r2SCAN run on Li2IrGa (space group F-43m) finished: calculated E_g^SOC = 0.00 eV
r2SCAN run on Ca₂Rh₅SnSi₂ (space group P4/mbm) finished: calculated E_g^SOC = 0.00 eV
r2SCAN run on LiNpAsO (space group P4/nmm) finished: calculated E_g^SOC = 0.00 eV
r2SCAN run on TaMn2Ni9 (space group P4/mmm) finished: calculated E_g^SOC = 0.00 eV
r2SCAN run on CmZrO4 (space group R-3m) finished: calculated E_g^SOC = 0.27 eV
r2SCAN run on Rh₂Pd₂Pt₃ (space group C2/m) finished: calculated E_g^SOC = 0.00 eV
r2SCAN run on Ba₃Sn₅ (space group Fdd2) finished: calculated E_g^SOC = 0.00 eV
r2SCAN run on BaPtSn₂Si (space group I4mm) finished: calculated E_g^SOC = 0.00 eV
r2SCAN run on Rh₆IrPd (space group P4/mmm) finished: calculated E_g^SOC = 0.00 eV
r2SCAN run on HfRu₄Ga₃ (space group Pmmm) finished: calculated E_g^SOC = 0.00 eV
r2SCAN run on MnInHfS₃ (space group Cmcm) finished: calculated E_g^SOC = 0.00 eV
HSE06 run on Ba3Sr2Ca4Mg3Si6O24 (space group P3) finished: calculated E_g^SOC = 6.80 eV
r2SCAN run on Cr₂Ir₃Zn (space group P4/mmm) finished: calculated E_g^SOC = 0.00 eV
r2SCAN run on FeAu₃ (space group P4/mmm) finished: calculated E_g^SOC = 0.00 eV
HSE06 run on Ca₃Au₂Zn₂As₄ (space group P-3m1) finished: calculated E_g^SOC = 0.00 eV
HSE06 run on Y₃Ag₄AsS₈ (space group R-3m) finished: calculated E_g^SOC = 1.20 eV